{"compound": "amorphous HfO2 between TiN(001) electrodes", "system": "O on N's site (4.2 Å into the electrode from the electrode's outer plane; nearest its centre are O at 0.0 Å, Ti at 2.2 Å and Ti at 2.2 Å) in a stack", "method": "PBEsol on r²SCAN geometries", "remark": "atoms' shifts narrowly missed their lab check; one small model of the interface; the stack has a lower, rebuilt form", "defect-induced Ti 2p core-level binding energy shift (initial-state approximation, mean of 6 atoms at 2.2 Å from the defect centre) [eV]": 0.03, "change in initial-state N 1s binding energy caused by the defect at one atom 2.9 Å from its centre [eV]": 0.03, "defect-induced N 1s core-level binding energy shift (initial-state approximation, mean of 9 atoms at 3.0 Å from the defect centre) [eV]": 0.04}
{"compound": "Ti(N(CH3)2)2Cl2 adsorbed on Al-terminated Al3Ti(110) precovered with 2.9 CH3CH(CH2)CH3 per nm²", "system": "in-plane cell area 1.4 nm²", "method": "rev-vdW-DF2", "remark": "the layer rearranges into a higher form than its reference, and a lower one may exist; the search may have missed a lower arrangement of the layer", "minimum Ti-Ti bond length between adsorbate and surface [Å]": 2.77, "shortest interfacial Ti–Al bond, adsorbate Ti to surface Al [Å]": 2.88, "shortest interfacial N–Al bond, adsorbate N to surface Al [Å]": 1.96, "shortest interfacial Cl–Al bond, adsorbate Cl to surface Al [Å]": 2.45, "maximum Ti-N bond length within the adsorbate [Å]": 2.26, "maximum C-N bond length within the adsorbate [Å]": 1.48}
{"compound": "beta-gallium(III) oxide", "system": "gold replacing gallium, Ga site with 6 O ligands, mean bond length 2.00 Å, net spin moment 1 μB when the charge is -1 and 0 μB when it is -2", "method": "DFT-HSE06", "remark": "it has rearranged away from the named sites; a lower electronic state was found; such values missed their lab check", "E_rel (q = -1, from the q = -2 geometry) [eV]": 1.65, "E_rel (q = -2, from the q = -1 geometry) [eV]": 1.89}
{"compound": "HfO2(-111) (monoclinic, hydroxylated, 2.3 terminal OH + 2.3 bridging OH + 2.3 H2O per nm²)", "system": "N atom (in C6H18N3Sn; bonded to 2 C and Sn, and to Hf of the surface) of the adsorbed product of the step O-H* + Sn(NMe2)4 → O-Sn(NMe2)3* + HNMe2, 0.76 nm⁻² coverage", "method": "HSE06 ΔSCF on r²SCAN+rVV10 geometries", "remark": "not checked against measurements; the product may have lower forms", "shift in N 1s binding energy from that of N bonded to 2 C and Sn in tetrakis(dimethylamido)tin(IV) vapour [eV]": -0.33}
{"compound": "transfer of the cyclic CH2CHCHCHCHCH ligand from adsorbed Ru(cyclo[CH2CHCHCHCHCH])(CO)3 to the Ru(10-11) surface, giving Ru(CO)3* and cyclo[CH2CHCHCHCHCH]*", "method": "rev-vdW-DF2", "remark": "this method puts whole depositions too far uphill; an adsorbate's ring lies on the surface, and has nearly left its metal; a ligand is bound by another atom than usual", "reaction energy at infinite separation of the adsorbed species [eV]": -0.22}
{"compound": "fluorinated bixbyite In2O3(111), with 3.4 F per nm²", "system": "ligand transfer F* + SnCl4 → Cl* + SnFCl3, which hands Cl to a top In atom (originally bonded to 3 O and 3 F), 1.78 nm² cell", "method": "transition-state theory on RPBE//r²SCAN+rVV10", "remark": "r2SCAN+rVV10 missed its lab check on barriers; a higher saddle may lie on the way; the barrier may be largely the molecule's release from another site", "log10 of the reaction rate per free site (s⁻¹) from the gas at 1 Torr and 250 °C": -12.2, "log10 of the reaction rate per free site (s⁻¹) from the gas at 1 Torr and 350 °C": -10.2}
{"compound": "gas-phase ligand exchange between Ti(CH3)Cl3 and AlH(CH3)2 to form TiHCl3 and Al(CH3)3", "method": "ωB97X-D3(BJ)", "length of the newly formed Ti–H bond in the first product [Å]": 1.65, "Mayer bond order (MBO) of the newly formed Ti–H bond in the first product": 0.97, "Hirshfeld charge of Ti in the first product [e]": 0.44, "length of the newly formed Al–C bond in the second product [Å]": 1.96, "MBO(Al–C) for the new bond in the second product": 1.05, "Hirshfeld charge of the aluminum atom in the second product [e]": 0.59}
{"compound": "hydroxylated monoclinic ZrO2(001), with 7.5 bridging OH per nm²", "system": "C atom (in C7H12HfNO; bonded to 3 H and N; one of 2 alike) of the adsorbed product of the step O-Hf(C5H5)(NMe2)2* + H2O → O-Hf(C5H5)(NMe2)(OH)* + HNMe2 (earlier: HfCp(NMe2)3 binds at O-H and loses NMe2 as HNMe2), coverage 0.93 per nm²", "method": "r²SCAN ΔSCF on r²SCAN+rVV10 geometries", "remark": "its lab check passed, but had no case like this; the product may have lower forms", "binding energy Eb of the carbon 1s level with respect to the vacuum level of the surface without adsorbates (calibrated to one measured line) [eV]": 290.27}
{"compound": "one Ca atom on free-standing monolayer 1H-WS2 with two neighbouring S vacancies in the upper face", "method": "rev-vdW-DF2 on r²SCAN+rVV10 geometries", "remark": "not checked against measurements", "Eb(top→bottom) through the sheet, referenced to the landing site [eV]": 6.98, "activation energy for passing through the sheet from below, starting from the landing site [eV]": 7.19}
{"compound": "O-vacancy defect near the interface of an amorphous HfO2 film on amorphous SiO2", "system": "1.3 Å into the amorphous HfO2 from interface 2, total charge 0, reaction: the O vacancy + H2 → 2 H on its cations", "method": "RPBE", "remark": "one path at one site in one model; not checked against measurements", "Ea,fwd [eV]": 0.14, "activation energy of the reverse reaction [eV]": 2.01, "reaction energy ΔEr (EFS − EIS) [eV]": -1.88}
{"compound": "GaN (P63mc) with As on 6.25% of the N sites (2.7×10²¹ cm⁻³)", "system": "periodic array of neutral dopants, at the undoped r2SCAN lattice, no spin-orbit coupling", "method": "HSE06 on r²SCAN geometries", "remark": "not checked against measurements", "v_doped/v_undoped (conduction band velocity, supercell folding corrected, at the filling level for one electron per dopant)": 0.99, "spectral weight of the unfolded conduction band at the hypothetical EF for n = N_dopant [%]": 70, "As contribution to the conduction band at the energy reached by filling it with one electron per dopant [%]": 0.5, "wavefunction weight of the undoped conduction band on the replaced atom, at the nominal Fermi level for one electron per impurity atom [%]": 4.1}
{"compound": "amorphous In-Ga oxide (In:Ga = 1:5)", "system": "Ga atom (with a share of the trapped electrons; neighbours O at 1.90, 1.90 and 1.94 Å; nearest metal Ga at 2.65 Å; 1.55 Å from the defect) at an O vacancy (charge 0; the missing O was bonded to 3 Ga; nearest metals Ga at 1.5 Å, Ga at 1.6 Å, Ga at 2.1 Å, Ga at 3.3 Å and Ga at 3.4 Å)", "method": "DFT-r2SCAN", "remark": "such values missed their lab check; a learned potential made the glass; the sign means little, as η is near 1", "⁷¹Ga quadrupolar coupling constant C_Q [MHz]": -17.4, "quadrupolar asymmetry parameter ηQ": 0.96}
{"compound": "amorphous gallium zinc oxide with an atomic Ga:Zn ratio of 2:1", "system": "O atom (bonded to 3 Ga at 1.82 to 2.19 Å), undefected host, quenched structure no. 4", "method": "HSE06 on r²SCAN geometries", "remark": "such values missed their lab check; a learned potential made the glass", "NQCC C_Q for ¹⁷O [MHz]": 5.75}
{"compound": "W on Hf's site near the interface of amorphous HfO2 on amorphous InGaZn4O7", "system": "0.6 Å into the amorphous HfO2 from interface 1, at a site bonded to 5 O", "method": "TASK", "remark": "one site in one model; shallow levels aren't counted", "q for E_VBM ≤ EF ≤ E_CBM in a-InGaZn4O7 [e]": 2}
{"compound": "4H-SiC", "space_group": "P63mc", "system": "Si on C's site next to a vacancy of C, 4H polytype, charge +1, C1 symmetry", "method": "PBEsol at r²SCAN's lattice", "average distance between the defect Si atom and 4 neighboring Si atoms [Å]": 2.192}
{"compound": "Ti2CN", "space_group": "I41/amd", "system": "vacancy-assisted platinum migration, atomically ordered alloy, impurity substituting for titanium and paired with a vacant titanium site", "method": "DFT-r2SCAN", "Bader atomic charge of platinum in the transition-state configuration [e]": 0.24, "transition-state platinum magnetic moment [Bohr magnetons]": 0, "V_rel (saddle point) [Å^3]": 8.5, "nearest platinum-carbon distance at the transition state [Å]": 2.04, "nearest platinum-nitrogen distance at the transition state [Å]": 2.15, "nearest platinum-titanium distance at the transition state [Å]": 2.49}
{"compound": "Sn atom inserted into amorphous La2O3", "system": "defect charge +4, EF at mid-gap, mean over cells (lowest-energy site in each)", "method": "r²SCAN+rVV10 on r²SCAN geometries", "remark": "not checked against measurements; a learned potential made the glass; the glass settled further in some cells", "solution energy referenced to bulk Sn [eV]": 0.04, "E_sol (ref. free Sn atom) [eV]": -3.35}
{"compound": "gaseous RhH(GeH3)Cl(PF3)", "method": "ωB97X-D3(BJ)", "dipole moment μ [D]": 2.93}
{"compound": "gas-phase protolysis Rh(hfac)(CO)2 + (CH3)2NNH2 → Rh(CH3N(CH3)NH)(CO)2 + Hhfac", "system": "Hhfac: hexafluoroacetylacetone (enol), hfac: hexafluoroacetylacetonate", "method": "ωB97X-D3(BJ)", "ΔS_rxn at 298 K and 1 bar [J/(mol K)]": 16.5, "reaction zero-point energy change ΔE_ZPE [kJ mol⁻¹]": 0.4}
{"compound": "polar Pca2₁ phase of HfO2 with 3.12 cat.% Sr and 3.12 cat.% Mo", "system": "stress-free, Hf30SrMoO64 SQS supercell, one configuration", "method": "r²SCAN+rVV10", "tr(ε^S)/3 (static, relative)": 22.6, "low-frequency dielectric constant along [100], the long axis, at constant strain": 20.1, "static dielectric constant along b at fixed strain": 24.3, "static dielectric constant along the polar c axis at fixed strain": 23.5}
{"compound": "dipolar dissociation (DD) channel e⁻ + OsOCl4 → O⁻ + [OsCl4]⁺ + e⁻ (gas phase)", "method": "CCSD(T)//ωB97X-D3(BJ)", "remark": "not checked against measurements; some of this molecule's thresholds have a large triples correction", "thermochemical threshold Eth(0 K) [eV]": 12.46}
{"compound": "PH3 on chlorinated α-Al2O3(0001) whose surface carries 5.1 terminal Cl and 5.1 bridging OH groups per square nanometre", "system": "adsorbed without dissociation, 0.73/nm²", "method": "r²SCAN+rVV10", "adsorbate charge state from Bader charge analysis (net charge, electron gain negative) [e]": 0.08, "VL shift upon adsorption [eV]": -0.44}
{"compound": "zinc-blende AlAs", "space_group": "F-43m", "system": "Al on As's site, charge +4, atom: Al with 3 As at 2.63 Å and 6 Al at 2.85 to 3.24 Å, part of the defect", "method": "r²SCAN ΔSCF", "remark": "such values missed their lab check, which had only other elements; one k-point can split like atoms by about 0.3 eV", "change in aluminum 2p binding energy from its perfect-crystal value [eV]": 1.92, "initial-state contribution to the Al 2p core-level shift relative to the perfect crystal [eV]": 2.16, "final-state term of the Al 2p CLS (referenced to the defect-free bulk) [eV]": -0.24}
{"compound": "a-Si3N4 surface model with 4.3 NH2 sites and 4.3 NH sites per nm²", "system": "etch step (*N)3SiF + HF(g) → (*N)2SiF2 + *NH (HF breaking the Si-N back bond, with a neighbouring group of the surface as the proton's relay), Si center, neighbors before reaction F (1.60 Å), N (1.73 Å), N (1.76 Å) and N (1.78 Å), scission of the 1.78 Å bond, 1.16 nm² cell", "method": "r²SCAN+rVV10", "remark": "this method missed its lab check on barriers; a higher saddle may lie on the way; its edge-sharing tetrahedra may be unusually reactive; one patch of a glass that a learned potential made; one site of one small amorphous model; the surface is metastable, as it has a lower form", "energy barrier from the adsorbed reactants to the transition state [eV]": 1.48, "transition-state energy relative to the separated reactants [eV]": 0.62, "activation energy of the reverse reaction [eV]": 2.70}
{"compound": "Pt monomer on Nb(100)", "method": "r²SCAN+rVV10", "remark": "this method missed its lab check on barriers", "Ea for hopping along the fast-diffusion direction [eV]": 1.357, "adatom–surface atom exchange barrier, Eex [eV]": 1.320}
{"compound": "BP (F-43m) with C on 1.56% of the B sites (6.7×10²⁰ cm⁻³)", "system": "periodic array of neutral dopants, at the undoped r2SCAN lattice, no spin-orbit coupling", "method": "LAK on r²SCAN geometries", "remark": "the same calculation in HSE06 missed its lab check", "theoretical bandgap shift upon doping, measured between the host-like band edges [eV]": -0.072}
{"compound": "oxidative addition reaction RhCl3 + GeH4 → RhH(GeH3)Cl3 in the gas phase", "method": "transition-state theory with Eckart tunneling on PBE0-D3(BJ)//ωB97X-D3(BJ)", "remark": "the same calculation in ωB97M-V missed its lab check on rates; a ground state's spin is unsure; part of the path wasn't followed, so the barrier may be higher; overstated, as the saddle lies below the reactants; may be far slower at low pressure", "log10 rate constant (cm3 molecule-1 s-1, 100 °C, high-P limit)": -9.5, "log10 rate constant (cm3 molecule-1 s-1, 200 °C, high-P limit)": -9.6, "log10 rate constant (cm3 molecule-1 s-1, 300 °C, high-P limit)": -10.0, "log10 rate constant (cm3 molecule-1 s-1, 400 °C, high-P limit)": -10.4}
{"compound": "Ru2Al3", "space_group": "I4/mmm", "system": "Ar(i) migration, [001] direction, where diffusivity is lowest", "method": "RPBE + harmonic transition-state theory on rescaled r²SCAN geometries and vibrations", "remark": "not checked against measurements; the small cell strains the interstitial, raising its energy; the small cell strains the saddle, raising its energy; a lower path may have been missed; most of the impurity would be trapped at vacancies, so a measured diffusivity would be lower", "base-10 logarithm of the diffusivity D (m²/s) at 100 °C": -27.9, "base-10 logarithm of the diffusivity D (m²/s) at 400 °C": -17.9, "base-10 logarithm of the diffusivity D (m²/s) at 800 °C": -13.5, "effective activation energy of diffusivity, −kB d(ln D)/d(1/T), at 400 °C [eV]": 1.63, "log10 D0 (D0 in m²/s, T = 400 °C)": -5.8}
{"compound": "bare tetragonal SrTiO3(001), TiO2-ended", "system": "ordered monolayer of the phosphonic acid C8H19O3P (R-PO(OH)2 → RPO3H* + H*, R = octyl, H* on a surface anion), grafting density 3.3 molecules/nm², 1 per simulation cell", "method": "BEEF-vdW on rev-vdW-DF2 geometries", "remark": "not checked against measurements", "reaction energy per molecule relative to the uncoated surface and gas-phase molecules (negative = favorable) [eV]": -3.16}
{"compound": "step HCOOH* + O* → HCOO* + OH* on Mo(110) with a preadsorbed O coverage of 6.2 nm⁻²", "system": "in-plane cell area 1.12 nm²", "method": "RPBE//rev-vdW-DF2", "remark": "not checked against measurements", "reaction energy at infinite separation of the adsorbed species [eV]": -0.42}
{"compound": "the reaction AlI* → Al* + I* on Al/Cu-terminated θ-CuAl2(101)", "method": "rev-vdW-DF2", "breaking Al-I bond distance at the TS [Å]": 2.83, "ν‡ (magnitude of the imaginary frequency, fixed slab) [cm^-1]": 26, "Q_ads^TS (Bader, net) [e]": -0.11, "zero-point energy correction to the forward activation energy [eV]": -0.01}
{"compound": "RuAl(110) with 1.0 F per nm² on its terrace", "system": "etch step *RuF3 + *F → RuF4(g) (the Ru is an adatom, and takes F from the terrace), 1.00 nm² cell", "method": "r²SCAN+rVV10", "remark": "r2SCAN+rVV10's magnetism here may be an artefact", "ZPE correction to the activation energy [eV]": -0.03}